Calculated properties

- ScNbC2 [R-3m]: MACE-MPA-0 (machine-learned potential) V/N 12 Å³/atom
- trigonal Cd$_3$ZnSe$_2$Te$_2$ [P3m1, #156]: SevenNet-0 (machine-learned potential) V/N 31 Å³/atom
- orthorhombic Al4GaInP6 [No. 21], under uniaxial strain of -0.75% in the [010] direction: GGA-PBEsol V/N 21 Å³/atom
- monoclinic gallium aluminum nitride Ga$_5$AlN$_6$ [Cm, #8]: GGA-PBE CBM effective mass 0.18 m_0
- Sr2RuSnO6 [No. 87]: MACE-MPA-0 (machine-learned potential) V/N 13 Å³/atom
- L12 Ni$_3$Pt [Pm$\bar{3}$m, #221]: SCAN total magnetic moment per atom 0.7 μ_B/atom [experiment: saturation moment per atom 0.415 μB (Cu3Au type, 0 K, ordered state)]
- hexagonal ScTaMn$_4$ intermetallic [P$\bar{6}$m2, #187], (0001)-plane biaxial strain: +2.4%: GGA-PBEsol theoretical band-gap energy 0.0 eV
- monoclinic GeHf$_2$N$_4$ [P2$_1$/m, #11]: GGA-PBEsol (remark: doubtful) directionally averaged hole effective mass (harmonic mean) 1.283 m_0